Calculated properties

crystal  system  method  remark  result
Si(OEt)4 adsorbed on amorphous SiO2 with 4.1 Si-CH3 per nm²  0.69 intact molecules per nm²  r2SCAN+rVV10  one small patch, and a learned potential made the glass  shortest nonbonded distance from adsorbate H to surface O 2.54 Å
B2H6 on an a-Al2O3 surface with an OH density of 7.2 nm⁻²  0.90 intact molecules per nm²  r2SCAN+rVV10  one small patch, and a learned potential made the glass; the surface is metastable, as it has a lower form; at best metastable, as a reacted form is lower in r2SCAN+rVV10  shortest nonbonded distance from adsorbate H to surface O 2.33 Å; largest change in B-H bond length on adsorption 0.020 Å
H2 at the OH-terminated 4H-SiC(0001) surface, one OH per topmost Si  1.02 intact molecules per nm²  r2SCAN+rVV10  an idealized termination  shortest nonbonded distance from adsorbate H to surface O 2.63 Å; largest change in H-H bond length on adsorption 0.003 Å